Calculations on Ge(P) in ordered In0.25Al0.75P in P-43m, no. 215 (chemically ordered alloy) with r2SCAN yield a net atomic charge of Ge from Bader analysis, defect charge state 0 of -1.69 e and a net atomic charge of Ge from Bader analysis, defect charge state -1 of -1.91 e.